CdI2-type GeI2 (P-3m1) was studied in phonons at Γ and the response to a field (r2SCAN+rVV10), where its static dielectric constant used in AMSET equals 42.5 and its effective energy of the polar optical phonons equals 20 meV. Within phonons at Γ and the response to a field (r2SCAN), CdAlSbTe (R3m) is found to have a static dielectric constant used in AMSET of 11.4 and an effective energy of the polar optical phonons of 23 meV.